With PBE+U, we obtain for HMnO2 (space group Pnma) (started as Pmc21) (remark: not the ground state) a net magnetic moment of 1.00 μB/atom.

With vdW-DF, we obtain for CoNiGe (space group P3m1) a net magnetic moment of 0.06 μB/atom.

Calculations on corundum-type vanadium trioxide (space group R-3c) with DFT (LDA) yield a net magnetic moment of 0.42 μB/atom.

Calculations on Ba2FeTaO6 (barium iron tantalate) (space group P4/mmm) with HSE03 yield a net magnetic moment of 0.50 μB/atom.

Calculations on Mn3FePd3Ni (space group Imm2) (+3% uniaxial deformation along [100], cell otherwise fixed) with DFT-PBEsol (remark: not the ground state) yield a net magnetic moment of 2.04 μB/atom.

Calculations on Co2SnPO7 (space group Cm) with DFT-r2SCAN yield a net magnetic moment of 0.00 μB/atom.

Calculations on LaOs3Pb2 (space group P6/mmm) with RPBE (remark: doubtful) yield a net magnetic moment of 0.10 μB/atom.

Calculations on FeCoB2 (space group Pmc21) with vdW-DF-cx yield a net magnetic moment of 0.27 μB/atom.